- Cu3Mg2SbO6 in R-3c: r²SCAN + spin-orbit coupling (remark: The undoped crystal's own electrons and holes change the coefficient by 10 μV/K or more up to 10¹⁸ per cm³ at 900 K, and the second set's often at heavier doping and lower temperature too. Those values hang on the gap, and on giving electrons and holes the same relaxation time. r2SCAN usually makes a gap too narrow. HSE06 gives these bands a gap of 2.50 eV) undoped a-axis Seebeck coefficient at 900 K -333 μV K⁻¹, intrinsic Seebeck coefficient along the c axis at 900 K -781 μV K⁻¹
- Ba₂P₂S₆ in P2₁/c, mobile electrons: r²SCAN + spin-orbit coupling Seebeck coefficient (1e+18 cm⁻³ doping, 300 K) -659 μV K⁻¹, Seebeck coefficient (1e+19 cm⁻³ doping, 300 K) -461 μV K⁻¹, Seebeck coefficient (1e+20 cm⁻³ doping, 300 K) -263 μV K⁻¹, Seebeck coefficient (1e+21 cm⁻³ doping, 300 K) -76 μV K⁻¹